DFT results

MoOCl₄ adsorbed on TiN(111) whose next N layer is made up entirely of O, with one H per three O, attached to O, adsorbed as the whole molecule, 1.08 per square nanometre by vdW-DF2 (remark: an idealized termination; a bond of the surface opens) -> shortest O_ads–Ti_surf bond distance 1.95 Å
acetylacetone (enol) adsorbed on bare Ti(0001), coverage 0.84 per nm², intact by rev-vdW-DF2 (remark: the program warned about an electronic state; at best metastable, as a reacted form is lower in r2SCAN+rVV10) -> shortest O_ads–Ti_surf bond distance 2.01 Å